First-principles data

* HCHO(a) → CH₂(a) + O(a) on the Ru(101̄1) facet: RPBE//rev-vdW-DF2 (remark: not checked against measurements) energy change of the surface reaction, each species adsorbed on its own -0.94 eV
* a-In-Ga-Zn-O (In:Ga:Zn = 3:2:1) containing an H_i defect, 174-atom model no. 4: DD-PBE0 + transition-state theory with r2SCAN prefactors (remark: a learned potential made the glass; the activation energy is too high, to judge by measurements) defect diffusivity at 100 °C in charge state +1, as log10(D in cm²/s) -17.9, defect diffusivity at 200 °C in charge state +1, as log10(D in cm²/s) -14.4, defect diffusivity at 300 °C in charge state +1, as log10(D in cm²/s) -12.2, defect diffusivity at 400 °C in charge state +1, as log10(D in cm²/s) -10.7
* amorphous InGaZnO₄ (a-InGaZnO₄), O atom (bonded to 3 In and 2 Ga; 3.25 Å from the defect) at an O vacancy holding one H (charge +1; as H on metal; the missing O was bonded to 2 In, 1 Ga and 1 Zn; nearest metals Ga at 2.0 Å, In at 2.3 Å, Zn at 2.3 Å, In at 2.4 Å and Zn at 3.3 Å): DFT (r2SCAN) (remark: such values missed their lab check; a learned potential made the glass; the sign means little, as η is near 1) ¹⁷O quadrupolar coupling constant C_Q -2.80 MHz, EFG asymmetry parameter η 0.90
* 4H-carborundum, interstitial aluminum, 4H, q = +3, n_def = 1×10²⁰ cm⁻³, without phonon-carrier scattering, isotropic average: HSE06 (partly with r2SCAN force constants) + T-matrix and Boltzmann transport (remark: the same calculation in r2SCAN missed its lab check on dopants that give free carriers; the defect's scattering is probably a little low) phononic thermal conductivity kph at 200 K 525 W m-1 K-1, phononic thermal conductivity kph at 400 K 193 W m-1 K-1, phononic thermal conductivity kph at 600 K 123 W m-1 K-1
* amorphous In-Ga-Zn oxide (In:Ga:Zn = 4:2:3), O atom (neighbours Ga at 1.93 Å (which has 5 O), Zn at 2.01 Å (4 O), In at 2.17 Å (6 O), In at 2.28 Å (5 O); 2.52 Å from the defect) at an O vacancy holding two H (charge 0; as two H on metals; the missing O was bonded to 3 In and 1 Zn; nearest metals Zn at 2.1 Å, In at 2.2 Å, In at 2.3 Å, In at 2.5 Å and Zn at 3.1 Å): LAK ΔSCF on r2SCAN geometries (remark: not checked against measurements; a learned potential made the glass) O 1s BE shift vs. mean O BE of the defect-free film -0.23 eV
* the reaction 2 Ru(dmbd)(CO)3(g) + 3 SiH3N(CH3)2(g) → Ru2Si3(s) + 3 CH3NCH2(g) + 6 C2H2(g) + 6 CO(g) + 10 H2(g), dmbd: 2,3-dimethylbutadiene: r2SCAN+rVV10//rev-vdW-DF2 (remark: this method missed its lab check, putting depositions too far uphill) ΔE_rxn (electronic) 23.82 eV, thermodynamic driving force as ΔG of reaction at 200 °C, each gas at 1 bar 8.26 eV, thermodynamic driving force as ΔG of reaction at 300 °C, each gas at 1 bar 5.52 eV, thermodynamic driving force as ΔG of reaction at 400 °C, each gas at 1 bar 2.77 eV
* an adatom of Ti on free-standing monolayer GaS: r2SCAN+rVV10 + spin-orbit coupling (remark: the same atoms are lower as another defect; such values missed their lab check) E(0/-1) - E_VBM 2.73 eV, E_CBM - E(0/-1) 0.07 eV, Fermi-level position of the 0/-1 charge-state transition, with the vacuum level as zero -3.76 eV
* an isolated pair of neutral Ca and Cs atoms, lowest electronic state found, relative to the separate atoms: scalar-relativistic CCSD(T) (remark: not checked against measurements; less sure, as one determinant describes the pair poorly) interatomic potential energy U(r) at r = 1.8 Å 15.44 eV
* bare W(110), bis(tert-butylimido)bis(dimethylamido)molybdenum adsorbed on a full inhibitor layer of trimethoxy(propyl)silane (bound by Si(nPr)(OMe)3 → SiC5H13O2* + CH2O* + ½ H2; 2.0 per nm²), less one molecule per cell,, 1.48 nm² cell, gas at 10 Pa: transition-state theory on optB88-vdW//r2SCAN+rVV10 (remark: not checked against measurements; the reference layer relaxed to a lower form; with estimated vibrations) base-10 logarithm of the equilibrium fractional coverage of the intact adsorbate at 250 °C, without reactions -2.8
* aqueous cleavage of the Si-N bond of Si(OH)2-NH in the ring Si(OH)2NH(SiH2NH)2 (a cluster model of silicon nitride) by water, microsolvated by 3 additional waters, in pure water, direct adduct-free channel: PBE0-D3(BJ)/SMD//B3LYP-D4 (remark: this method missed its lab check; ωB97M-V's Si-N barriers are far below those from measured etch rates) Gibbs free energy barrier at 25 °C (largest rise from the reactants or any preceding minimum) 93.2 kJ/mol, log10 of the pseudo-first-order Eyring rate constant per bond in s⁻¹ at 25 °C in pure water -3.5
* iodine adatom layer on the NiAl(110) surface exposing both aluminum and nickel, periodic surface cell of 0.94 square nanometres: rev-vdW-DF2 work function at an adsorbate density of 1.1 nm⁻² 4.69 eV, average QTAIM (Bader) charge per adsorbate at 1.1 nm⁻² -0.39 e, work function at an adsorbate density of 2.1 nm⁻² 4.53 eV, average QTAIM (Bader) charge per adsorbate at 2.1 nm⁻² -0.40 e, work function at an adsorbate density of 3.2 nm⁻² 4.39 eV, average QTAIM (Bader) charge per adsorbate at 3.2 nm⁻² -0.40 e
* (111) face of bare platinum, ordered monolayer of the thiol C11H24S (R-SH → RS* + ½ H2, R = undecyl): r2SCAN+rVV10 on rev-vdW-DF2 geometries (remark: this kind of calculation missed its lab check) coverage Γ of lowest E per molecule (tested at 3.75, 4.28 and 5) 3.75 molecules/nm²
* aqueous cleavage of the Si-Si bond of Si(OSiH3)(SiH3)(OH)-SiH3 (a cluster model of silicon with oxygen) by F⁻, 3 additional explicit H₂O, etchant at 1 mol L⁻¹, alternative pathway (associative) rather than the lowest found: DLPNO-CCSD(T)/CBS//B3LYP-D4 plus ωB97M-V/SMD solvation (remark: this method missed its lab check) Gibbs free energy barrier at 25 °C (largest rise from the reactants or any preceding minimum) 55.1 kJ/mol
* CH₃(ads) on Mo(321): r2SCAN+rVV10//rev-vdW-DF2 (remark: the same calculation in rev-vdW-DF2 missed its lab check) adsorption energy ΔE_ads (exothermic negative) -2.82 eV, ΔEf [CH₄(g)/H₂(g) reference] -0.48 eV
* gaseous GeH2(GeH3), name: (germyl)dihydridogermanium: PBE0-D3(BJ)//ωB97X-D3(BJ) (remark: not checked against measurements) IP_vert 8.19 eV, adiabatic ionization energy (AIE) 7.46 eV, EA_v 1.20 eV, adiabatic EA 2.03 eV, negative-ion vertical detachment energy 2.67 eV
* amorphous In-Ga-O with In:Ga = 1:1, Ga atom (with a share of the trapped electrons; neighbours O at 1.88, 1.90 and 1.96 Å; nearest metal Ga at 2.43 Å; 3.1 Å from the defect) at interstitial H (charge -1; as a hydroxyl; nearest metals Ga at 2.4 Å, In at 2.6 Å, Ga at 2.9 Å, Ga at 3.0 Å and Ga at 3.1 Å): HSE06 ΔSCF on r2SCAN geometries (remark: not checked against measurements; a learned potential made the glass; metals trap two of the electrons, and in HSE06 such forms are almost never as stable as charge +1; includes a lasting rearrangement of the glass; without the cell's charged background, about 0.2 eV higher per unit of positive charge) Ga 2p BE shift vs. mean Ga BE of the defect-free film -0.44 eV